CrCs2O4(20-1) slab (space group C2/m), no spin; r²SCAN+U; surface energy per unit area: 0.2 J/m^2
La4CaO6(111) slab (space group C2/m); r²SCAN; surface energy per unit area: 0.6 J/m^2
BeF2(010) slab (space group P-1); r²SCAN+rVV10; surface energy per unit area: 0.5 J/m^2
Rh2Ni4Ac3B6C3(118) slab (space group I4/mmm), no spin; r²SCAN; surface energy per unit area: 1.4 J/m^2
AlGa4BeIr6(120) slab (space group P21); r²SCAN; surface energy per unit area: 2.0 J/m^2
Ta2LiS6(10-10) slab (space group P-31m); r²SCAN+D4; surface energy per unit area: 0.2 J/m^2
SnO5S(010) slab (space group C2/c); r²SCAN (remark: perhaps lowered by a distortion); surface energy per unit area: 0.8 J/m^2
Sc8Ba15Li8KSi16(001) slab (space group P1); r²SCAN+rVV10; surface energy per unit area: 0.4 J/m^2
PdTaCu2Te4(001) slab (space group P-42m); r²SCAN; surface energy per unit area: 0.4 J/m^2
IrOsFeGe(110) slab (space group F-43m); r²SCAN; surface energy per unit area: 1.7 J/m^2
TaW2Pd (space group P42/mmc), (210) surface; r²SCAN; surface energy per unit area: 3.0 J/m^2
Bi3LaS8(010) slab (space group Cm); r²SCAN+rVV10; surface energy per unit area: 0.7 J/m^2
HgBaS2(001) slab (space group I4/mcm); r²SCAN+rVV10; surface energy per unit area: 0.5 J/m^2
Bi2Ti2O7 (space group P41212), (112) surface; r²SCAN; surface energy per unit area: 0.8 J/m^2
Ge(SeO3)2 (space group Pa-3), (110) surface; r²SCAN+rVV10; surface energy per unit area: 1.0 J/m^2
OsRuTe4(001) slab (space group P21/c); r²SCAN+rVV10; surface energy per unit area: 1.2 J/m^2
Ta3HfSi2(101) slab (space group Fmm2); r²SCAN; surface energy per unit area: 2.6 J/m^2
Nb2MgSe4(100) slab (space group Pbcn); r²SCAN (remark: may be polar); surface energy per unit area: 0.8 J/m^2
Y5NbWO12 (space group C2), (001) surface; r²SCAN; surface energy per unit area: 1.6 J/m^2
Al3Pd(110) slab (space group Cmcm); GGA-PBEsol; surface energy per unit area: 1.1 J/m^2
hcp Cd (space group P63/mmc), (0001) surface; r²SCAN+rVV10; surface energy per unit area: 0.5 J/m^2; vs experiment: Cd (phase not stated): mean surface energy = 0.67 J/m² (573 K)
NbCsN2(301) slab (space group I-42d); r²SCAN (remark: may be polar); surface energy per unit area: 1.4 J/m^2
TiAl2NiO6(10-14) slab (space group R3); r²SCAN+U; surface energy per unit area: 1.5 J/m^2
GaMg15Ca7LiO24(10-12) slab (space group P3m1); r²SCAN; surface energy per unit area: 0.8 J/m^2
Al9InMg5Te20(111) slab (space group P1); r²SCAN+rVV10; surface energy per unit area: 0.6 J/m^2
K3SeF(120) slab (space group Pnma); r²SCAN; surface energy per unit area: 0.4 J/m^2
Ge2WN4 (space group P63/mmc), (0001) surface; r²SCAN+rVV10; surface energy per unit area: 0.2 J/m^2
LiMgCuAl (space group F-43m), (111) surface; r²SCAN; surface energy per unit area: 1.0 J/m^2
ZnZrGe(102) slab (space group Pnma); r²SCAN; surface energy per unit area: 1.4 J/m^2
WTa2C3(10-11) slab (space group R-3m); r²SCAN; surface energy per unit area: 2.8 J/m^2
BaNd4Os5Si15 (space group I4), (211) surface; r²SCAN; surface energy per unit area: 1.5 J/m^2
Pd3Te2(01-12) slab (space group R32); r²SCAN; surface energy per unit area: 0.6 J/m^2